First-principles data

Formula & Symmetry & Method & Remark & Average volume per atom [A^3/atom] \\
\hline
TaMo2CrO6 & R3 & r²SCAN+rVV10 & doubtful & 10.7 \\
LuB & P2$_1$/m & DFT-HSE06 & - & 16.9 \\